Relaxed structures from a DFT study of an N vacancy near the interface of Si3N4 on GaN(1-100)

They can include metastable forms and reference structures, such as a clean host or a free molecule. Learned potentials proposed many of the starting structures, and made any amorphous part.

A periodic cell (Ga80H18N149Si50, charge -3), relaxed in r2SCAN:
297
Lattice="12.7344 0 0 0 10.3688 0 -0.7444 -0.0573 24.4299" pbc="T T T"
H 7.747 9.934 0.009
Ga 4.71 2.533 0.184
Ga 10.977 2.462 0.544
Ga 7.784 2.61 0.47
N 1.25 4.572 0.63
N 1.441 9.641 0.626
Ga 1.538 2.554 0.662
N 10.857 4.46 0.737
N 7.795 4.593 0.729
N 10.877 9.694 0.715
Ga 1.317 7.711 0.895
Ga 4.521 7.671 0.878
Ga 10.862 7.724 0.93
N 4.765 9.652 0.86
Ga 7.725 7.734 1.001
N 7.802 9.675 0.994
N 6.252 1.989 1.547
Ga 3.039 5.155 1.499
Ga 12.579 10.356 1.518
N 3.127 1.944 1.618
N 12.577 1.934 1.561
N 9.373 1.957 1.556
Ga 6.107 5.2 1.643
Ga 3.079 10.361 1.634
Ga 9.382 0.029 1.743
Ga 9.321 5.151 1.728
Ga 12.475 5.156 1.656
Ga 6.222 0.069 1.777
N 12.438 7.113 1.842
N 2.881 7.16 1.814
N 9.317 7.093 1.893
N 6.133 7.157 1.875
Ga 3.036 2.606 3.421
Ga 6.178 2.609 3.391
Ga 9.351 2.582 3.434
Ga 12.543 2.567 3.424
N 12.54 9.737 3.436
N 2.945 4.541 3.496
N 6.143 4.547 3.508
N 12.499 4.517 3.507
N 2.993 9.741 3.503
N 9.324 4.52 3.557
Ga 2.94 7.776 3.58
Ga 6.128 7.804 3.626
Ga 12.499 7.775 3.605
N 9.368 9.735 3.572
N 6.175 9.761 3.608
Ga 9.324 7.772 3.65
Ga 1.391 0.011 4.376
Ga 4.561 0.029 4.44
Ga 10.979 0.001 4.418
N 10.95 1.949 4.399
N 1.404 1.957 4.385
N 4.608 1.972 4.415
N 7.766 1.969 4.405
Ga 1.378 5.166 4.403
Ga 4.532 5.181 4.395
Ga 7.716 5.18 4.438
Ga 10.925 5.164 4.448
Ga 7.769 0.024 4.463
N 1.351 7.125 4.51
N 4.53 7.138 4.514
N 7.722 7.133 4.539
N 10.918 7.119 4.542
Ga 1.388 2.586 6.227
Ga 4.577 2.606 6.242
Ga 7.748 2.595 6.247
Ga 10.938 2.576 6.248
N 1.376 9.725 6.243
N 1.368 4.534 6.281
N 7.725 4.54 6.293
N 10.914 4.525 6.302
N 4.555 4.553 6.278
Ga 1.361 7.765 6.307
Ga 4.541 7.777 6.315
Ga 7.723 7.774 6.336
Ga 10.912 7.76 6.34
N 4.547 9.735 6.283
N 7.755 9.73 6.292
N 10.955 9.719 6.274
Ga -0.192 -0.015 7.187
Ga 2.952 0.003 7.173
Ga 6.149 0.011 7.16
Ga 9.354 -0.009 7.168
N -0.199 1.937 7.197
N 9.345 1.945 7.194
N 2.978 1.957 7.187
N 6.16 1.965 7.211
Ga -0.219 5.154 7.2
Ga 2.963 5.174 7.193
Ga 6.136 5.183 7.21
Ga 9.311 5.161 7.213
N 2.949 7.129 7.234
N 12.508 7.11 7.235
N 6.13 7.137 7.253
N 9.309 7.115 7.251
Ga -0.2 2.549 9.047
Ga 2.977 2.598 9.024
Ga 9.337 2.566 9.041
N -0.222 4.499 9.046
Ga -0.248 7.739 9.046
Ga 2.946 7.77 9.044
N -0.19 9.695 9.034
N 2.953 9.727 9.016
N 6.145 9.741 8.979
N 9.338 9.695 8.988
Ga 6.158 2.609 9.056
N 2.974 4.546 9.055
N 9.285 4.514 9.063
N 6.138 4.551 9.062
Ga 9.28 7.739 9.072
Ga 6.126 7.784 9.072
Ga 4.56 0.044 9.87
Ga 7.747 -0.005 9.872
N 10.884 7.056 9.938
Ga 10.927 10.3 9.911
N 1.412 1.918 9.992
N 10.937 1.885 9.973
N 4.549 2.002 10.006
N 7.755 1.956 9.999
Ga 1.369 5.141 9.962
Ga 10.898 5.103 9.95
Ga 4.565 5.185 10.007
Ga 7.702 5.164 10.038
N 1.346 7.102 9.953
N 4.526 7.138 9.984
N 7.688 7.116 10.037
Ga 1.39 10.333 9.992
N 7.741 9.689 11.638
N 4.6 9.784 11.643
N 10.934 9.589 11.693
Ga 1.444 2.525 11.834
Ga 10.955 2.458 11.83
N 10.878 4.399 11.754
N 1.387 4.47 11.788
Ga 10.82 7.646 11.755
Ga 1.286 7.735 11.757
Ga 4.473 7.824 11.784
Ga 7.786 2.597 11.861
Ga 4.55 2.672 11.866
N 7.642 4.549 11.901
N 4.585 4.618 11.873
Ga 7.636 7.763 11.892
N 1.417 9.693 11.855
Ga 6.209 0.045 12.553
N -0.319 6.958 12.627
Ga 9.341 10.14 12.625
N -0.114 1.849 12.747
N 6.158 1.97 12.651
Ga -0.256 4.957 12.709
N 9.265 6.94 12.747
N 2.841 7.098 12.713
N 9.366 1.725 12.797
Ga 9.311 4.953 12.797
Ga 2.924 5.164 12.771
Ga -0.243 10.246 12.753
Ga 3.119 10.33 12.768
N 5.988 7.368 12.924
N 3.019 1.923 12.968
Ga 6.092 5.293 13.029
H 6.146 2.156 13.657
N 3.814 9.166 14.142
H 11.964 9.896 14.143
Si 2.652 7.973 14.25
N 8.931 9.184 14.199
N -0.368 4.03 14.341
Si -0.313 7.41 14.297
N 9.27 3.858 14.372
N 3.131 4.334 14.416
Si 9.259 7.528 14.429
Si 5.422 8.549 14.369
N 6.345 9.963 14.377
Si 9.556 2.169 14.529
Si -0.126 2.374 14.46
Si 2.893 2.646 14.647
N 1.036 8.435 14.617
N 5.978 4.969 14.949
N 10.864 7.517 14.954
N 11.149 1.761 15.129
Si 7.852 10.017 15.201
N 1.38 2.129 15.378
N 0.268 6.262 15.397
N 8.396 6.299 15.42
Si 4.443 4.407 15.528
H 11.16 0.865 15.601
N 8.562 1.197 15.645
N 2.854 7.13 15.703
N 5.525 7.54 15.732
N 4.259 2.628 15.791
Si -0.41 4.816 15.843
Si 9.142 4.665 15.856
H 10.916 7.33 15.95
Si 6.734 6.276 15.979
Si 1.248 7.41 16.106
H 7.296 3.488 16.468
N 10.732 4.865 16.518
N 7.66 9.01 16.544
Si 4.16 7.089 16.742
H 6.694 8.716 16.662
N 2.187 0.06 16.837
N 8.229 3.523 16.878
N 4.222 5.326 17.002
Si 1.601 1.705 17.13
H 1.557 4.804 17.071
N 0.606 4.467 17.192
Si 8.604 1.838 17.335
Si 4.413 2.192 17.464
N 0.739 7.979 17.569
N 6.655 6.152 17.734
H 9.831 9.664 17.704
Si 0.993 9.689 17.818
N 11.992 9.912 17.923
N 4.751 0.544 18.001
Si 8.434 9.376 18.004
N 2.834 2.487 18.112
Si 10.799 5.34 18.143
N 3.812 8.059 18.111
Si 3.394 9.78 18.085
N 0.192 1.964 18.222
N 5.598 3.241 18.247
Si 5.43 5.053 18.194
N 7.679 0.608 18.336
N 10.057 2.078 18.297
N 10.841 7.035 18.336
Si 12.046 8.193 18.511
Si 11.469 1.008 18.711
Si 0.319 3.658 18.674
H 2.467 6.126 18.883
N 9.29 5.103 19.009
N 8.294 7.973 18.974
Si 6.134 0.231 19.068
N 11.542 4.196 19.207
N 2.026 9.891 19.181
Si 9.946 3.494 19.441
Si 9.445 6.826 19.421
Si 6.649 7.364 19.393
N 5.964 8.963 19.509
Si 3.446 6.914 19.635
N 5.126 6.031 19.676
Si 2.754 2.922 19.824
N 1.497 4.12 19.837
H 7.537 4.301 19.895
Si 5.74 2.811 19.957
N -0.129 8.387 20.095
H 5.204 8.944 20.191
N 11.06 0.45 20.376
N 5.879 1.184 20.509
N 4.269 3.476 20.474
Si 1.513 9.014 20.53
N 7.017 3.75 20.577
N 2.876 8.054 20.83
N 2.224 1.801 20.979
N 9.512 2.823 20.981
H -0.566 3.315 20.973
N 9.989 6.916 21.006
N 6.97 7.195 21.113
Si 4.742 4.976 21.201
H 10.749 6.25 21.179
Si 11.907 9.511 21.199
Si 1.718 5.043 21.317
N 3.253 5.756 21.264
H 2.972 1.273 21.42
H 7.136 6.243 21.408
Si 10.691 1.707 21.587
N -0.534 2.491 21.561
N 0.722 9.842 21.821
Si 8.038 3.206 21.899
Si 1.079 2.312 22.148
N 1.058 6.382 22.235
Si 5.884 0.949 22.3
Si 2.691 7.198 22.406
Si 9.807 7.829 22.406
H 11.557 3.858 22.459
Si 6.978 8.238 22.511
N 1.365 3.949 22.565
N 11.012 9.054 22.555
N 5.464 4.822 22.738
N 8.55 9.033 22.696
N 5.778 9.527 22.684
N 8.42 4.606 22.843
N 11.453 4.813 22.811
N 7.128 2.054 22.904
N 4.41 1.152 23.214
N 10.202 1.317 23.219
N 2.706 9.036 23.186
Si 0.362 5.16 23.358
Si 9.872 10.02 23.415
Si 1.294 10.052 23.401
Si 4.185 9.84 23.525
N 1.154 1.396 23.568
Si 9.952 5.138 23.554
Si 6.912 5.303 23.552
N 3.587 6.582 23.747
N 9.931 6.804 23.732
N 6.906 7.009 23.708
H 0.128 6.855 24.054
Si 4.066 4.875 24.162

A periodic cell (Ga80H18N149Si50, charge +3), relaxed in r2SCAN:
297
Lattice="12.7344 0 0 0 10.3688 0 -0.7444 -0.0573 24.4299" pbc="T T T"
Ga 4.685 2.18 0.446
Ga 10.941 2.443 0.539
Ga 7.792 2.584 0.452
N 1.417 9.613 0.612
Ga 1.465 2.525 0.669
N 1.31 4.575 0.696
N 7.671 4.601 0.708
N 10.844 9.691 0.694
N 10.824 4.459 0.757
N 4.738 9.694 0.844
Ga 1.251 7.704 0.914
Ga 4.551 7.75 0.945
Ga 10.828 7.728 0.941
Ga 7.725 7.72 0.963
N 7.777 9.655 0.974
N 9.336 1.952 1.541
Ga 12.53 10.34 1.534
N 3.104 1.929 1.596
N 12.549 1.926 1.555
N 6.251 1.981 1.566
Ga 9.359 0.015 1.746
Ga 12.428 5.144 1.71
Ga 2.865 5.202 1.672
Ga 6.117 5.165 1.715
Ga 3.017 10.312 1.654
Ga 6.234 0.023 1.812
Ga 9.276 5.136 1.759
N 2.898 7.121 1.761
N 6.103 7.086 1.842
N 12.412 7.1 1.849
N 9.278 7.073 1.881
Ga 12.52 2.541 3.446
N 12.526 9.718 3.421
Ga 3.026 2.556 3.463
Ga 6.177 2.57 3.462
Ga 9.339 2.554 3.454
N 2.966 4.511 3.461
N 6.119 4.508 3.509
N 12.49 4.492 3.517
N 2.976 9.705 3.48
N 9.302 4.492 3.554
Ga 2.933 7.75 3.601
Ga 6.128 7.754 3.643
Ga 12.473 7.762 3.628
N 6.166 9.712 3.595
N 9.354 9.713 3.554
Ga 9.309 7.752 3.656
N 1.403 1.933 4.364
N 4.593 1.932 4.41
N 7.755 1.931 4.404
N 10.936 1.923 4.391
Ga 1.35 5.145 4.435
Ga 10.96 10.345 4.431
Ga 1.369 10.35 4.392
Ga 10.906 5.142 4.473
Ga 4.537 5.158 4.451
Ga 7.721 5.153 4.475
N 1.348 7.098 4.485
N 4.52 7.107 4.497
N 7.71 7.1 4.53
N 10.9 7.095 4.532
Ga 4.554 10.352 4.456
Ga 7.767 10.353 4.482
Ga 1.386 2.555 6.242
N 1.374 9.699 6.229
Ga 10.934 2.55 6.262
Ga 4.574 2.567 6.271
Ga 7.748 2.561 6.272
N 1.379 4.506 6.263
N 4.55 4.517 6.276
N 7.719 4.506 6.293
N 10.911 4.498 6.298
Ga 1.359 7.741 6.313
Ga 7.721 7.745 6.348
Ga 10.905 7.736 6.348
Ga 4.539 7.75 6.33
N 4.544 9.704 6.273
N 7.752 9.698 6.288
N 10.952 9.692 6.264
N -0.198 1.913 7.185
N 2.974 1.929 7.184
N 6.157 1.933 7.21
N 9.344 1.916 7.192
Ga -0.219 5.131 7.202
Ga 9.311 5.134 7.226
Ga 2.964 5.151 7.211
Ga 6.137 5.154 7.226
N 2.947 7.103 7.223
N 6.125 7.107 7.245
N 9.305 7.086 7.245
N 12.507 7.086 7.221
Ga -0.196 10.329 7.191
Ga 2.949 10.344 7.179
Ga 6.15 10.349 7.17
Ga 9.355 10.332 7.174
Ga -0.19 2.531 9.044
Ga 9.345 2.544 9.046
Ga 2.982 2.578 9.031
N -0.211 4.481 9.035
Ga -0.243 7.721 9.041
Ga 2.949 7.75 9.043
N -0.181 9.676 9.028
N 2.959 9.705 9.011
N 6.152 9.715 8.983
N 9.347 9.671 8.985
Ga 6.162 2.582 9.065
N 2.984 4.525 9.054
N 6.144 4.524 9.061
N 9.292 4.491 9.065
Ga 9.286 7.718 9.07
Ga 6.129 7.761 9.071
Ga 4.563 0.025 9.865
Ga 10.91 5.089 9.942
N 10.889 7.041 9.938
N 1.349 7.088 9.947
Ga 7.761 10.341 9.864
Ga 10.937 10.287 9.902
N 1.419 1.906 9.989
N 7.762 1.932 10.001
N 10.948 1.87 9.967
N 4.555 1.982 10.009
Ga 1.378 5.129 9.957
Ga 7.708 5.141 10.032
Ga 4.575 5.165 10.009
N 4.532 7.116 9.978
N 7.694 7.093 10.035
Ga 1.399 10.323 9.987
N 7.764 9.668 11.645
N 4.613 9.765 11.644
Ga 10.831 7.647 11.745
Ga 1.298 7.739 11.739
N 10.947 9.587 11.694
Ga 1.461 2.53 11.824
Ga 10.982 2.46 11.812
N 10.903 4.402 11.754
N 1.407 4.476 11.786
Ga 4.481 7.808 11.765
Ga 7.794 2.587 11.851
Ga 4.564 2.665 11.863
N 7.657 4.538 11.903
N 4.609 4.612 11.883
Ga 7.643 7.739 11.871
N 1.436 9.692 11.856
Ga 6.22 0.046 12.51
N -0.315 6.98 12.642
Ga 9.364 10.158 12.595
N -0.094 1.866 12.749
N 6.172 1.956 12.656
Ga -0.232 4.974 12.699
N 2.851 7.108 12.711
Ga -0.22 10.267 12.734
N 9.386 1.731 12.795
Ga 9.331 4.939 12.772
Ga 2.945 5.167 12.761
N 9.275 6.929 12.779
Ga 3.137 10.331 12.762
N 6 7.352 12.932
N 3.037 1.921 12.974
Ga 6.121 5.271 13.031
H 6.162 2.145 13.66
H 11.99 9.921 14.13
Si 2.674 7.987 14.232
N 3.867 9.162 14.162
N 8.91 9.182 14.207
N -0.29 4.066 14.349
Si -0.305 7.506 14.275
Si 5.462 8.492 14.329
N 6.425 9.904 14.332
N 9.296 3.882 14.373
N 3.168 4.345 14.415
Si 9.252 7.496 14.437
Si 9.598 2.196 14.503
Si -0.094 2.398 14.452
Si 2.918 2.656 14.633
N 1.069 8.479 14.63
N 6.029 4.978 14.991
N 10.862 7.731 14.958
N 11.178 1.799 15.133
Si 7.868 10.065 15.23
N 1.406 2.15 15.387
N 0.174 6.357 15.43
Si 4.48 4.407 15.516
N 8.423 6.324 15.506
H 11.197 0.884 15.568
N 8.606 1.223 15.643
N 2.846 7.112 15.685
N 4.287 2.636 15.789
Si -0.383 4.844 15.841
N 5.574 7.557 15.757
Si 9.178 4.676 15.857
Si 6.75 6.277 16.035
H 10.918 7.795 15.972
Si 1.251 7.454 16.095
H 7.314 3.502 16.456
N 10.764 4.851 16.514
N 7.675 9.075 16.58
Si 4.178 7.094 16.682
H 6.724 8.723 16.672
N 2.231 0.103 16.888
N 8.24 3.549 16.881
N 4.263 5.355 16.983
Si 1.623 1.753 17.117
H 1.593 4.874 17.081
N 0.641 4.541 17.215
Si 8.657 1.882 17.321
Si 4.433 2.227 17.452
N 0.797 8.019 17.582
H 9.908 9.764 17.596
Si 1.042 9.721 17.849
N 6.615 6.239 17.898
N 12.048 9.949 17.947
N 4.793 0.587 18.012
Si 8.536 9.465 17.981
N 2.855 2.516 18.119
Si 10.858 5.356 18.116
N 3.843 8.087 18.068
Si 3.437 9.835 18.086
N 5.629 3.277 18.234
Si 5.37 5.079 18.248
N 7.747 0.669 18.323
N 0.24 2.016 18.253
N 10.104 2.12 18.288
N 10.899 7.049 18.305
Si 12.087 8.211 18.486
Si 11.514 1.058 18.701
Si 0.369 3.721 18.695
H 2.325 6.198 18.864
Si 6.203 0.256 19.023
N 9.327 5.135 18.971
N 8.454 8.069 18.97
N 11.58 4.236 19.235
N 2.099 9.848 19.233
Si 6.853 7.487 19.274
Si 9.969 3.533 19.418
Si 9.539 6.842 19.399
Si 3.424 6.997 19.407
N 6.031 8.985 19.407
N 4.757 5.842 19.71
Si 2.765 2.886 19.827
Si 5.806 2.755 19.899
N 1.575 4.172 19.894
H 7.495 4.359 19.904
N -0.14 8.362 20.093
H 5.339 8.92 20.151
N 11.063 0.471 20.367
N 6.022 1.159 20.501
N 4.315 3.254 20.487
Si 1.493 8.935 20.516
N 6.948 3.84 20.596
N 2.83 7.827 20.816
N 9.459 2.842 20.939
H -0.63 3.331 20.924
N 2.139 1.816 20.996
N 9.986 6.881 21.014
N 6.891 7.196 21.001
Si 4.794 4.779 21.108
H 10.706 6.182 21.216
Si 11.881 9.508 21.176
H 7.082 6.245 21.285
H 2.821 1.175 21.382
Si 1.74 4.981 21.437
N -0.611 2.514 21.527
Si 10.616 1.712 21.565
N 0.707 9.805 21.801
Si 8.024 3.229 21.885
N 3.346 5.162 21.883
Si 0.975 2.304 22.149
Si 5.906 0.983 22.279
N 1.173 6.383 22.35
Si 9.793 7.825 22.391
Si 6.951 8.249 22.435
H 11.554 3.912 22.462
Si 2.605 7.461 22.504
N 10.99 9.058 22.538
N 1.178 3.921 22.631
N 8.52 9.028 22.636
N 5.744 9.559 22.649
N 5.579 4.828 22.698
N 7.114 2.09 22.902
N 8.44 4.598 22.868
N 11.444 4.845 22.865
N 2.677 9.16 23.112
N 4.417 1.211 23.249
N 10.147 1.324 23.197
Si 0.32 5.21 23.432
Si 4.079 5.289 23.434
Si 9.837 10.021 23.392
Si 1.212 10.08 23.39
Si 6.992 5.327 23.538
Si 4.192 9.876 23.508
N 1.053 1.394 23.567
Si 9.944 5.157 23.59
N 6.888 7.023 23.649
N 9.892 6.821 23.739
N 3.722 6.91 23.69
H 0.012 6.787 24.092
H 6.978 9.863 24.421

A periodic cell (Ga80H18N149Si50, charge +3), relaxed in r2SCAN:
297
Lattice="12.7344 0 0 0 10.3688 0 -0.7444 -0.0573 24.4299" pbc="T T T"
H 7.744 9.892 0.01
Ga 4.692 2.161 0.515
Ga 7.799 2.55 0.508
Ga 10.962 2.43 0.563
N 1.435 9.582 0.612
Ga 1.492 2.503 0.689
N 1.403 4.544 0.711
N 10.863 9.671 0.699
N 10.852 4.443 0.786
N 7.674 4.575 0.763
Ga 1.32 7.659 0.94
Ga 10.868 7.703 0.947
N 4.761 9.642 0.859
Ga 4.628 7.662 0.967
N 7.796 9.634 0.993
Ga 7.741 7.712 1.069
N 3.11 1.876 1.622
N 6.269 1.941 1.601
N 9.357 1.93 1.558
N 12.571 1.901 1.561
Ga 12.553 10.317 1.553
Ga 3.125 5.081 1.653
Ga 12.512 5.106 1.722
N 2.975 7.061 1.719
Ga 3.033 10.268 1.681
Ga 9.384 -0.004 1.771
Ga 5.957 5.08 1.753
Ga 9.295 5.106 1.8
N 12.456 7.072 1.835
Ga 6.248 10.358 1.847
N 6.174 7.049 1.941
N 9.315 7.05 1.883
N 12.546 9.69 3.424
Ga 3.041 2.537 3.499
Ga 6.196 2.55 3.512
Ga 9.36 2.535 3.487
Ga 12.543 2.518 3.466
N 2.984 4.482 3.507
N 12.518 4.467 3.526
N 2.997 9.659 3.491
N 6.155 4.477 3.572
N 9.328 4.47 3.583
Ga 2.977 7.699 3.591
Ga 12.505 7.733 3.629
N 6.186 9.687 3.623
N 9.375 9.688 3.565
Ga 6.16 7.73 3.717
Ga 9.339 7.728 3.681
N 1.418 1.899 4.379
N 4.607 1.899 4.432
N 7.781 1.905 4.426
N 10.959 1.899 4.402
Ga 1.386 5.115 4.443
Ga 1.39 10.318 4.408
Ga 10.983 10.322 4.448
Ga 4.557 5.117 4.494
Ga 7.74 5.13 4.505
Ga 10.938 5.118 4.489
N 1.381 7.073 4.472
N 4.541 7.073 4.523
N 10.933 7.073 4.532
Ga 4.568 10.325 4.48
Ga 7.79 10.332 4.508
N 7.754 7.079 4.564
N 1.389 9.675 6.237
Ga 1.4 2.537 6.261
Ga 4.588 2.546 6.299
Ga 7.766 2.546 6.3
Ga 10.952 2.532 6.282
N 1.392 4.487 6.277
N 4.567 4.492 6.314
N 7.741 4.488 6.319
N 10.93 4.48 6.309
Ga 1.381 7.718 6.314
N 4.557 9.682 6.29
N 7.77 9.679 6.305
N 10.969 9.673 6.271
Ga 4.552 7.729 6.355
Ga 7.747 7.728 6.382
Ga 10.927 7.716 6.358
N -0.182 1.894 7.196
N 2.985 1.909 7.198
N 6.173 1.915 7.224
N 9.363 1.9 7.205
Ga -0.201 5.114 7.217
Ga 2.975 5.132 7.232
Ga 9.332 5.119 7.246
N -0.206 7.069 7.22
N 2.959 7.083 7.233
Ga -0.179 10.31 7.205
Ga 2.96 10.325 7.197
Ga 6.164 10.333 7.187
Ga 9.373 10.318 7.192
Ga 6.156 5.138 7.251
N 6.144 7.091 7.257
N 9.333 7.071 7.259
Ga 2.99 2.566 9.048
N -0.203 4.468 9.045
Ga -0.233 7.709 9.047
N -0.172 9.663 9.034
N 2.967 9.692 9.022
N 6.162 9.705 8.992
N 9.357 9.661 8.996
Ga -0.182 2.519 9.061
Ga 9.356 2.535 9.063
Ga 6.174 2.574 9.083
N 2.991 4.512 9.069
N 6.156 4.514 9.079
N 9.303 4.48 9.076
Ga 2.958 7.739 9.056
Ga 9.299 7.71 9.088
Ga 6.142 7.752 9.088
Ga 4.573 0.018 9.877
N 10.902 7.032 9.942
N 1.358 7.076 9.948
Ga 7.769 10.335 9.88
Ga 10.947 10.276 9.918
N 1.426 1.894 9.999
N 7.772 1.927 10.008
N 10.958 1.859 9.976
N 4.564 1.975 10.017
Ga 1.384 5.119 9.969
Ga 7.72 5.139 10.049
Ga 10.918 5.081 9.953
Ga 4.585 5.159 10.021
N 4.543 7.11 9.983
N 7.705 7.089 10.043
Ga 1.405 10.311 10.001
Ga 1.296 7.734 11.741
N 10.952 9.579 11.702
N 7.766 9.671 11.65
N 4.619 9.768 11.651
Ga 1.46 2.519 11.835
Ga 10.978 2.452 11.824
N 10.899 4.393 11.756
N 1.408 4.463 11.792
Ga 10.831 7.64 11.754
Ga 4.49 7.812 11.772
Ga 7.802 2.588 11.864
Ga 4.572 2.664 11.873
N 7.662 4.539 11.912
N 4.613 4.61 11.889
Ga 7.651 7.747 11.888
N 1.436 9.688 11.864
Ga 6.23 0.048 12.532
N -0.307 6.964 12.627
Ga 9.365 10.148 12.617
N 6.178 1.963 12.658
Ga -0.236 4.967 12.695
N 2.857 7.103 12.696
N 9.386 1.731 12.8
N -0.096 1.852 12.754
Ga 9.335 4.951 12.784
Ga 2.946 5.169 12.753
N 9.269 6.938 12.777
Ga -0.223 10.248 12.756
Ga 3.142 10.332 12.769
N 6.002 7.361 12.939
N 3.039 1.925 12.983
Ga 6.127 5.286 13.03
H 6.17 2.142 13.664
H 11.967 9.908 14.148
Si 2.671 7.984 14.209
N 3.852 9.163 14.158
N 8.948 9.205 14.22
N -0.346 4.058 14.338
Si -0.309 7.448 14.277
Si 5.462 8.536 14.336
Si -0.121 2.401 14.447
N 9.279 3.883 14.378
N 3.168 4.361 14.413
Si 9.269 7.536 14.44
N 6.387 9.953 14.362
Si 9.582 2.197 14.51
Si 2.913 2.675 14.629
N 1.059 8.459 14.601
N 6.024 4.995 14.996
N 10.873 7.577 14.965
N 11.164 1.793 15.142
Si 7.869 10.057 15.206
N 1.391 2.205 15.383
N 0.246 6.308 15.409
H 11.176 0.863 15.546
Si 4.474 4.431 15.512
N 8.419 6.335 15.51
N 8.576 1.238 15.644
N 2.86 7.125 15.668
N 4.274 2.664 15.806
Si -0.392 4.84 15.827
N 5.585 7.578 15.756
Si 9.16 4.688 15.854
Si 6.755 6.298 16.02
H 10.933 7.389 15.959
Si 1.261 7.445 16.063
H 7.306 3.519 16.411
N 10.755 4.858 16.515
N 7.68 9.072 16.574
Si 4.186 7.13 16.652
H 6.718 8.761 16.676
N 2.228 0.158 16.778
N 8.208 3.578 16.888
N 4.268 5.389 16.983
Si 1.612 1.811 17.098
H 1.569 4.9 17.081
N 0.626 4.548 17.216
Si 8.619 1.907 17.298
Si 4.413 2.254 17.458
N 0.762 8.073 17.522
H 9.884 9.8 17.635
Si 0.993 9.785 17.698
N 12 10.014 17.844
N 6.603 6.264 17.937
N 4.764 0.612 18.017
N 3.815 8.143 18.027
Si 8.507 9.493 17.976
Si 3.389 9.89 18.015
N 2.842 2.543 18.138
Si 10.843 5.37 18.11
N 0.22 2.047 18.241
N 7.714 0.692 18.341
N 10.072 2.149 18.279
N 5.576 3.3 18.291
Si 5.351 5.103 18.253
N 10.876 7.069 18.28
Si 12.024 8.286 18.378
Si 11.486 1.101 18.66
Si 0.338 3.739 18.683
H 2.349 6.147 18.727
Si 6.177 0.275 19.02
N 9.311 5.159 18.974
N 8.439 8.107 19.005
N 2.012 9.999 19.11
N 11.558 4.251 19.249
Si 3.362 7.025 19.299
Si 6.844 7.513 19.281
Si 9.937 3.55 19.398
Si 9.527 6.865 19.38
N 6.015 9.004 19.44
N 4.733 5.883 19.725
Si 2.728 2.902 19.845
Si 5.705 2.771 19.938
N 1.552 4.201 19.887
H 7.371 4.41 19.976
N -0.237 8.47 19.996
H 5.214 8.92 20.058
Si 1.373 9.059 20.32
N 11.08 0.529 20.365
N 5.951 1.181 20.519
N 4.246 3.319 20.599
N 2.61 7.908 20.582
N 6.83 3.895 20.682
N 9.42 2.845 20.928
H -0.637 3.344 20.942
N 2.074 1.799 20.962
N 9.96 6.873 21.01
N 6.877 7.2 21.032
Si 4.901 4.796 21.164
H 10.662 6.152 21.2
Si 11.842 9.541 21.157
H 2.755 1.147 21.329
H 7.272 6.308 21.308
Si 1.701 5.042 21.376
Si 10.623 1.745 21.569
N -0.625 2.592 21.629
N 3.392 5.492 21.709
N 0.716 9.689 21.815
Si 8.009 3.204 21.89
Si 0.996 2.347 22.16
Si 2.273 7.646 22.228
Si 5.854 1.001 22.291
N 1.054 6.402 22.261
N 3.633 6.577 22.415
Si 9.789 7.806 22.391
Si 6.949 8.308 22.392
H 11.615 3.888 22.518
N 10.963 9.059 22.521
N 1.356 3.966 22.627
N 5.722 9.551 22.65
N 8.501 8.99 22.69
N 5.559 4.956 22.788
N 7.071 2.102 22.92
N 8.481 4.566 22.879
N 11.506 4.835 22.929
N 10.129 1.321 23.195
N 2.69 9.049 23.159
N 4.384 1.184 23.288
Si 9.845 10.021 23.413
Si 1.204 10.064 23.403
Si 0.39 5.189 23.462
Si 4.927 6.407 23.535
Si 4.193 9.85 23.549
N 1.06 1.379 23.552
Si 10 5.134 23.627
Si 7.062 5.198 23.597
N 9.818 6.797 23.744
N 6.652 7.012 23.677
H 0.097 6.742 24.111
